rev-vdW-DF2 gives surface decomposition of CH4* to CH3* + H* on the Al termination of RuAl(100) (remark: not checked against measurements) a reaction energy (each species adsorbed separately) of 0.03 eV. RPBE//rev-vdW-DF2 gives surface decomposition of CH2CN* to CHCN* + H* on the Si termination of NiSi2(111) (remark: not checked against measurements) a reaction energy (each species adsorbed separately) of 0.39 eV. RPBE//rev-vdW-DF2 gives the reaction acac* → CH3CCHC(CH3)O* + O* on Al/Ir-terminated IrAl(110) (acac: acetylacetonate) (remark: not checked against measurements) a reaction energy (each species adsorbed separately) of -0.28 eV. RPBE//rev-vdW-DF2 gives the reaction Ni(tmeda)(C2H5)Cl* + H* → Ni(tmeda)Cl* + C2H6* on Al/Ni-terminated NiAl(110) (tmeda: tetramethylethylenediamine) (remark: this method puts whole depositions too far uphill) a reaction energy (each species adsorbed separately) of -1.44 eV. r2SCAN+rVV10//rev-vdW-DF2 gives the reaction H2O* → OH* + H* on Rh(111) precovered with 7.0 Cl per nm² (1.01 nm² cell) (remark: not checked against measurements; the slab's lower magnetic state isn't used) a reaction energy (each species adsorbed separately) of 1.01 eV. HSE06-D3(BJ)//r2SCAN+rVV10 predicts that the reaction O-H* + HfCl4 → O-HfCl3* + HCl (first ligand exchange) on AlN(10-10), with one OH on each top Al and one H on each top N (0.93 nm² cell) (remark: not checked against measurements; other bonds change too) has a reaction energy (from the separated reactants to the separated products) of -1.29 eV. HSE06-D3(BJ)//r2SCAN+rVV10 gives the reaction WF6 → WF5* + F* on amorphous HfO2 with 6.7 OH per nm² (1.19 nm² cell) (remark: not checked against measurements; one patch of a glass that a learned potential made; other bonds change too) a reaction energy (from the separated reactants to the adsorbed products, with the surface annealed) of -2.11 eV. RPBE//rev-vdW-DF2 predicts that the dissociation of HCN* into CH* and N* on the Si-terminated TiSi(210) surface (lattice parameters b < c < a) (remark: not checked against measurements) has a reaction energy (each species adsorbed separately) of -0.58 eV. rev-vdW-DF2 gives the reaction CH3O* → HCHO* + H* on Ni/Si-terminated NiSi(010) (axes b < a < c) (remark: not checked against measurements) a reaction energy (each species adsorbed separately) of -0.31 eV. r2SCAN+rVV10//rev-vdW-DF2 predicts that the reaction Ru(Me-amd)2(CO)2* → Ru(Me-amd)(CO)2* + Me-amd* on Ru(10-11) (Me-amd: N,N'-dimethylacetamidinate) (remark: this method puts whole depositions too far uphill) has a reaction energy (each species adsorbed separately) of -1.27 eV. r2SCAN+rVV10//rev-vdW-DF2 gives the Si3H8* → SiH3SiH2SiH2* + H* step on the Si-terminated RhSi(011) slab (MnP prototype, axes b < a < c) (remark: not checked against measurements) a reaction energy (each species adsorbed separately) of -1.24 eV. RPBE//rev-vdW-DF2 gives *CH3C → *CH2C + *H over W(110) (remark: not checked against measurements) a reaction energy (each species adsorbed separately) of 0.13 eV. rev-vdW-DF2 gives the BH3 + F → BH2 + HF reaction with all species adsorbed on Ir(111) (remark: not checked against measurements) a reaction energy (each species adsorbed separately) of 0.09 eV. rev-vdW-DF2 gives the reaction CuI* → Cu* + I* on Al-terminated θ-CuAl2(001) precovered with 10.9 Al per nm² (1.46 nm² cell) (remark: this method puts whole depositions too far uphill; an adsorbed state may be short-lived; it may split as it lands) a reaction energy (each species adsorbed separately) of -0.32 eV. r2SCAN+rVV10//rev-vdW-DF2 gives the reaction CH3CHC* → CH2CHC* + H* on Si-terminated IrSi(011) (axes b < a < c) (remark: not checked against measurements) a reaction energy (each species adsorbed separately) of -0.14 eV. RPBE//rev-vdW-DF2 predicts that the reaction HfI* → Hf* + I* on Si-terminated HfSi(210) (axes b < c < a) (remark: this method puts whole depositions too far uphill) has a reaction energy (each species adsorbed separately) of 0.98 eV.